1. Pd4Al3Ga3 [Pm], Pm order with 50% unlike pairs: r²SCAN atomic volume 16 Å³/atom
2. rhombohedral AgF2H [#166]: GGA-PBEsol atomic volume 14 Å³/atom
3. monoclinic SnWSe4 [#10]: rev-vdW-DF2 atomic volume 24 Å³/atom
4. NiAs-type BaO: PET-MAD-S 1.6 (machine-learned potential) atomic volume 21 Å³/atom